Calculated properties

[r2SCAN's bands fitted to HSE06's (with spin-orbit coupling)] Cu2MgSiS4 [Pmn21]: band-gap energy of the bands employed, from HSE06 with spin-orbit coupling (SOC) = 3.07 eV